{"compound": "low-density a-InGaZnO4 (ρ = 5.53 g/cm³)", "system": "O atom (bonded to 1 In, 1 Ga and 2 Zn; 3.17 Å from the defect) at an O vacancy (charge 0; the missing O was bonded to 2 In, 1 Ga and 1 Zn; nearest metals Zn at 1.5 Å, Ga at 1.6 Å, In at 2.3 Å, In at 2.6 Å and Zn at 3.8 Å)", "method": "HSE06 on r2SCAN geometries", "remark": "such values missed their lab check; a learned potential made the glass", "electric quadrupole coupling constant C_Q of the O-17 nucleus [MHz]": -4.23}
{"compound": "amorphous indium zinc oxide with an atomic In:Zn ratio of 1:3", "system": "O atom (bonded to 4 Zn; 2.87 Å from the defect) at an O vacancy holding two H (charge 0; as two H on metals; the missing O was bonded to 1 In and 3 Zn; nearest metals Zn at 1.9 Å, Zn at 2.1 Å, Zn at 2.2 Å, In at 2.3 Å and Zn at 3.0 Å)", "method": "HSE06 on r2SCAN geometries", "remark": "such values missed their lab check; a learned potential made the glass", "electric quadrupole coupling constant C_Q of the O-17 nucleus [MHz]": -2.36}